DFT results

## Cu₅Ge₂ (space group R3m, rhombohedral)
DFT-r2SCAN results
width of hyperbolic range: 0.00 eV
mean interband ε2 from 800 to 2500 nm: 27

## Au₄CuSi₃Sr₂ (space group P4̄m2, tetragonal)
DFT-r2SCAN results
width of hyperbolic range: 0.00 eV
mean interband ε2 from 800 to 2500 nm: 25

## BiGaIn₃ (space group P2₁/m, monoclinic)
r2SCAN+rVV10 results
width of hyperbolic range: 0.00 eV
mean interband ε2 from 800 to 2500 nm: 87

## Ni2Si (space group Pmmn)
DFT-r2SCAN results
width of hyperbolic range: 0.00 eV
mean interband ε2 from 800 to 2500 nm: 33

## Rh₃Sc₂Si (space group R3̄m, rhombohedral)
DFT-r2SCAN results
width of hyperbolic range: 0.00 eV
mean interband ε2 from 800 to 2500 nm: 36

## Ti4Ta2WMo2 (space group P-1)
DFT-r2SCAN results
width of hyperbolic range: 0.00 eV
mean interband ε2 from 800 to 2500 nm: 58

## Sc4Pt3In (space group P4/mmm)
DFT-r2SCAN results
width of hyperbolic range: 0.00 eV
mean interband ε2 from 800 to 2500 nm: 25

## Ge₂In₃NiSr₃ (space group P6̄2m, hexagonal)
DFT-r2SCAN results
width of hyperbolic range: 0.00 eV
mean interband ε2 from 800 to 2500 nm: 25

## As₂AuTi₆ (space group P6̄2m, hexagonal)
DFT-r2SCAN results
width of hyperbolic range: 0.00 eV
mean interband ε2 from 800 to 2500 nm: 39

## Cu₂MnPt₅ (space group I4/mmm, tetragonal)
DFT-r2SCAN results
width of hyperbolic range: 0.00 eV
mean interband ε2 from 800 to 2500 nm: 61

## HfMo₂Nb₂ (space group Cmcm, orthorhombic)
DFT-r2SCAN results
width of hyperbolic range: 0.00 eV
mean interband ε2 from 800 to 2500 nm: 42

## BaPtIn3 (space group I4mm)
DFT-r2SCAN results
width of hyperbolic range: 0.00 eV
mean interband ε2 from 800 to 2500 nm: 31